- VO (Pmmn): DFT-r2SCAN wavenumber of the softest optical phonon 190 1/cm
- monoclinic Na2MnSnS4 (C2): r2SCAN+rVV10 wavenumber of the softest optical phonon 82 1/cm
- cubic CaFe3Ti4O12 (Im-3): r2SCAN+U wavenumber of the softest optical phonon -39 1/cm
- monoclinic ferric arsenate: r2SCAN+U wavenumber of the softest optical phonon 85 1/cm
- monoclinic MgFeGe2O6 (C2/c): r2SCAN+U wavenumber of the softest optical phonon 109 1/cm
- monoclinic CaLaFeMoO6 (Pc): r2SCAN+U wavenumber of the softest optical phonon 92 1/cm
- cubic MgMo2O4 (Fd-3m): r2SCAN+U+rVV10 wavenumber of the softest optical phonon 150 1/cm
- ScSbTe3 (R3m): r2SCAN+rVV10 wavenumber of the softest optical phonon 47 1/cm, highest optical phonon frequency for q → 0 including the nonanalytic term 249 1/cm
- NiSb2O4 (P42/mbc): DFT-r2SCAN wavenumber of the softest optical phonon 52 1/cm
- monoclinic Gd2ZrO5 (P21/c): DFT-r2SCAN wavenumber of the softest optical phonon 70 1/cm
- tetragonal manganese orthotitanate (P4322): r2SCAN+U wavenumber of the softest optical phonon 91 1/cm
- tetragonal PbVO3 (P4mm): DFT-r2SCAN wavenumber of the softest optical phonon 131 1/cm
- garnet-type Co3Al2Si3O12: r2SCAN+U wavenumber of the softest optical phonon 85 1/cm
- monoclinic K2NaMnO4 (P21/m): r2SCAN+U wavenumber of the softest optical phonon 61 1/cm
- Mn2InW3Se8 (Cm): r2SCAN+U (remark: relaxed again into space group C2/m, with a volume 10% larger than its try's) wavenumber of the softest optical phonon 58 1/cm
- orthorhombic TlFeMo2O8 (Pnma): r2SCAN+U wavenumber of the softest optical phonon 26 1/cm
- hexagonal KGe2V3O9 (P63/mmc): r2SCAN+U wavenumber of the softest optical phonon 55 1/cm
- monoclinic LaMo2O6 (P21): r2SCAN+U wavenumber of the softest optical phonon 69 1/cm
- tetragonal Tl2MnSnTe4 (I-42m): r2SCAN+rVV10 wavenumber of the softest optical phonon 25 1/cm
- Zn2InCr3S8 (R-3m): DFT-r2SCAN wavenumber of the softest optical phonon 88 1/cm
- calcite-type FeBO3 (R-3c): r2SCAN+U wavenumber of the softest optical phonon 222 1/cm
- rhombohedral BiSbTeSe2 (R3m): r2SCAN+rVV10 wavenumber of the softest optical phonon 41 1/cm, highest optical phonon frequency for q → 0 including the nonanalytic term 188 1/cm
- orthorhombic Cd3MnTe4 (Pmm2): r2SCAN+rVV10 wavenumber of the softest optical phonon 32 1/cm
- Bi2Te3 (C2/m): r2SCAN+rVV10 wavenumber of the softest optical phonon 26 1/cm, highest optical phonon frequency for q → 0 including the nonanalytic term 145 1/cm
- rhombohedral Mn3WO6 (R-3): r2SCAN+U wavenumber of the softest optical phonon 75 1/cm
- AgInSeS (I212121): r2SCAN+rVV10 wavenumber of the softest optical phonon 4 1/cm, highest optical phonon frequency for q → 0 including the nonanalytic term 331 1/cm
- monoclinic Mg5VO6 (C2/m): r2SCAN+U wavenumber of the softest optical phonon 269 1/cm
- orthorhombic SrZnF4 (Cmc21): r2SCAN+rVV10 wavenumber of the softest optical phonon 67 1/cm, highest optical phonon frequency for q → 0 including the nonanalytic term 509 1/cm, total hyperbolic bandwidth 335 1/cm, frequency of the softest polar mode 67 1/cm
- monoclinic double perovskite Sr2DyTaO6: r2SCAN+rVV10 wavenumber of the softest optical phonon 83 1/cm, highest optical phonon frequency for q → 0 including the nonanalytic term 810 1/cm, total hyperbolic bandwidth 198 1/cm, frequency of the softest polar mode 90 1/cm
- orthorhombic YMoO3 (Pnma): r2SCAN+U+rVV10 wavenumber of the softest optical phonon 66 1/cm
- rhombohedral Bi3AsTe6 (R3m): r2SCAN+rVV10 wavenumber of the softest optical phonon 12 1/cm, highest optical phonon frequency for q → 0 including the nonanalytic term 175 1/cm
- triclinic K2Cu3Ge5O14 (P-1): r2SCAN+U wavenumber of the softest optical phonon 68 1/cm